optB88-vdW predicts that monoclinic Pd3Ni5 [No. 6] (remark: doubtful: it includes the strain energy of another functional's geometry) has a formation energy per atom of 0.11 eV per atom. HSEsol predicts that CaZnSi2O6 clinopyroxene has a calculated energy band gap of 6.03 eV. HSE gives orthorhombic Mg2ZnO3 (010) [No. 71] (4.3 Å slab) a calculated energy band gap of 3.75 eV. HSE06@PBE gives a thin (110)-oriented layer of PbSe (≈9 Å thick, Pb → Mg substitution at the outermost Pb sites) an electron affinity χ of 3.42 eV. r²SCAN gives the (110) surface of zinc-blende BP [F-43m] (8.0 Å film) an ionisation energy of 5.88 eV. HSE06@PBE predicts that a nanosheet of trigonal Mg4H2O5 [No. 164] (1L) has a calculated minimum vertical band gap of 4.158 eV. HSE predicts that TiO2-II (010) [No. 60] (5.6 Å slab) has a calculated minimum vertical band gap of 4.326 eV. Experimentally, bulk TiO2 (anatase, I41/amd) has a smallest direct gap of 3.5 eV. PBE+D3(BJ) gives a nanosheet of monoclinic CuClBr [No. 8] (2-layer stack) a cleavage energy E_cl of 0.28 J/m^2. HSEsol predicts that the (010) surface of HfTiSe4 [Pc] (19.4 Å film) has a calculated energy band gap of 0.84 eV. HSE predicts that cubic AlN (110) [No. 225] (7.2 Å slab) has an electron affinity χ of 3.39 eV. Measurements on AlN (phase not stated) find an electron affinity of 1.9 eV (clean surface, approximate). LDA gives rhombohedral ordered AlP0.8As0.2 (11-20) [No. 160] (7.9 Å slab) (remark: doubtful: it includes the strain energy of another functional's geometry) an E_surf of 1.05 J/m^2. LAK predicts that trigonal Cd12S9TeSe2 [No. 157] (remark: doubtful: it includes the strain energy of another functional's geometry) has a formation energy per atom of -0.87 eV per atom. HSE06@PBE gives tetragonal ZrSiO4 (100) [No. 119] (5.6 Å slab) a calculated minimum vertical band gap of 5.257 eV. LDA predicts that rhombohedral ZnSiPAs (11-20) [No. 160] (7.7 Å slab) has an ionisation energy of 5.41 eV. GGA-PBE predicts that a substitutional scandium impurity at the strontium site (Sc_Sr) in trigonal SrCeO3 [No. 156] (1/6 substitution) has a calculated width of the largest electronic gap close to E_F of 2.004 eV and a calculated electronic gap between occupied and empty levels of 0.000 eV. GGA-PBEsol gives cubic Na2S (110) (7.0 Å slab) (remark: doubtful: it includes the strain energy of another functional's geometry) an E_surf of 0.42 J/m^2. HSE06@PBE gives anatase-type ZrO2 (100) (10.1 Å slab) an electron affinity χ of 2.06 eV. As measured, ZrO2 (phase not stated) has an electron affinity of 2.5 eV. r²SCAN predicts that a neutral tellurium monovacancy (V_Te) in tetragonal TeSe2 [No. 96] (selenium-rich, 24 atoms/cell) (remark: doubtful: it includes the strain energy of another functional's geometry) has a ΔE_f of 0.64 eV. LDA predicts that SnGe2N4 [P21/m] has a V/N of 13.2 Å3/atom. GGA-PBEsol gives TiNiS2 [Imm2] a V/N of 14.3 Å3/atom. SevenNet-l3i5 (machine-learned potential) predicts that the (100) surface of MnP-type NiSi [Pnma] (10.4 Å film) has an E_surf of 1.91 J/m^2. GGA-PBEsol predicts that monoclinic TiSiO4 (100) [No. 12] (8.9 Å slab) has an ionisation energy of 5.82 eV. GGA-PBEsol gives trigonal ordered Mg0.5Cd0.5Te (11-20) [No. 156] (4.6 Å slab) an electron affinity χ of 3.22 eV. HSE gives tetragonal BaSrBiCl (110) [No. 123] (9.9 Å slab) a calculated minimum vertical band gap of 0.918 eV. GGA-PBE predicts that a substitutional phosphorus impurity at the sulfur site (P_S) in a sheet of InS (25% P substitution) (remark: doubtful) has an E_vac − E_F of 5.54 eV. optB88-vdW gives a substitutional germanium impurity at the arsenic site (Ge_As) in chalcopyrite MgSiAs2 (1/16 substitution) a net spin magnetic moment per cell of 0.997 μ_B and a largest local magnetic moment (spin contribution) of 0.244 μ_B. LDA gives the (0001) surface of InCu3O2 [R-3m] (13.0 Å film) an ionisation energy of 4.55 eV. GGA-PBEsol gives a substitutional carbon impurity at the nitrogen site (C_N) (1-fold site) in a sheet of BiMoN3 (6.67% C substitution) (remark: doubtful) an E_vac − E_F of 7.83 eV. SevenNet-0 (machine-learned potential) gives neutral tantalum on the molybdenum site (Ta_Mo) in trigonal TaMoN2 [No. 164] (36-atom supercell, referenced to the pure elements) a ΔE_f of -1.17 eV. GGA-PBEsol predicts that the (110) surface of HfTiSi4 [F222] (8.5 Å film) (remark: doubtful: it includes the strain energy of another functional's geometry) has an E_surf of 2.46 J/m^2. LDA predicts that tetragonal YSc4N5 [No. 139] has a mean density of states in a window of roughly ±0.4 eV centred on E_F of 0.043 states/eV per atom. GGA-PBEsol gives tetragonal Cu2TlSe2 (100) [No. 139] (3.8 Å slab) a mean distance to the closest neighbouring atom of 2.454 Å, a slab thickness d between the centres of the outermost atoms of 2.678 Å and a minimum atomic pair distance r_min of 2.264 Å.